Computed values

Calculations on a single W adatom on 1 ML pseudomorphic Ta/Mo(110) with r2SCAN+rVV10 (remark: the added element's arrangement is assumed) yield a d_min(adatom–Ta) at the lowest-energy adsorption site of 2.51 Å, a height above the topmost atom of the clean surface at the most stable adsorption site of 1.86 Å, a net Bader charge at the lowest-energy adsorption site of -0.60 e and an abs(m_s) of the adatom from Hirshfeld partitioning, lowest-energy adsorption site of 0.00 μ_B.

Calculations on NiCl3(H2O)3⁻ (aq) (octahedral, triplet) with B3LYP-D4/C-PCM with no outer waters yield a Ni–Cl bond length of 2.412 Å and a Ni–O(water) bond distance of 2.166 Å.

Calculations on interstitial Li in alpha-quartz SiO2 (P3221) (net spin 1 μB at charge 0 and 0 μB at charge -1) with HSE06 (remark: one charge is never the lowest (negative U); such values missed their lab check) yield a lattice relaxation energy in charge state 0, starting from the relaxed structure of charge state -1 of 2.25 eV and a lattice relaxation energy in charge state -1, starting from the relaxed structure of charge state 0 of 2.48 eV.

With scalar-relativistic MP2, we obtain for the isolated neutral Al–Ni diatomic system (lowest electronic state found, head-on collision, by centre-of-mass energy) (remark: not checked against measurements) a distance of closest approach at 30 eV of 1.097 Å, a distance of closest approach at 300 eV of 0.663 Å, a distance of closest approach at 1000 eV of 0.4469 Å and a distance of closest approach at 3000 eV of 0.296 Å.